Simulation summary

When a (001)-oriented Pd4 Sb1 surface (space group I4/m) is calculated with DFT-r2SCAN, the surface energy is 1.30 J/m².
When Ni1 O3 Sr1 (space group Pnma) is calculated with r²SCAN+rVV10, the shear modulus is 52 GPa and the Young's modulus is 134 GPa.
We ran DFT-HSE06 on ilmenite-type MgSnO3 (space group R-3) and found that its theoretical band gap is 4.59 eV. Experiment gives MgSnO3 (phase not stated) an optical gap of 3.38 eV (film, direct allowed, spray-deposited from 1:1 Mg:Sn solution, annealed at 500 C, Tauc plot).
When Hg2 Pt3 S8 (space group R3̄m) is calculated with DFT-r2SCAN, the formation energy is -0.27 eV per atom.
We ran DFT-r2SCAN on a neutral Se vacancy in LiLa6Al3Se14 (space group P3) (Se-rich) and found that its formation energy is 3.49 eV.
We ran DFT-HSE06 on KCuMgSnS4 (space group P31) and found that its theoretical least direct gap is 2.42 eV, its density is 3.19 g/cm³ and its energy above competing phases is 34 meV/atom.
When a (031)-oriented Ga8 Pt3 Tm3 surface (space group Immm) is calculated with DFT-r2SCAN, the surface energy is 1.39 J/m².
We ran r²SCAN+rVV10 on In1 N4 Nb1 Zn2 (space group Pmn2₁) and found that its formation energy is -0.54 eV per atom.
When 1T-ZrTe2 (space group P-3m1) is calculated with r²SCAN+rVV10, the magnetic moment is 0.00 μB per atom.
We ran DFT-r2SCAN on CsSr3Mg7Al9N16 (space group P1) and found that its density is 3.82 g/cm³, its energy above competing phases is 35 meV/atom and its cohesive energy is 4.76 eV/atom.
When Al16 O23 (space group C2) is calculated with r²SCAN+rVV10, the bulk modulus is 247 GPa.
We ran r²SCAN+rVV10 on RbZr4Cl5 (space group P21/m) and found that its bulk modulus is 25 GPa.